With DFT-PBE, we obtain for Al6P3Sb2As (Pm) an energy of mixing from Al2PAs and Al2PSb in the Pm structure of 14.68 meV/atom.